CdZnSe₂ (space group Pmn2₁, orthorhombic), p-type transport; HSE06 + spin-orbit coupling; maximum S²σ/τ at 300 K 4.6 ×10¹⁰ W/(m K² s); maximum S²σ/τ at 600 K 15 ×10¹⁰ W/(m K² s); maximum S²σ/τ at 900 K 28 ×10¹⁰ W/(m K² s)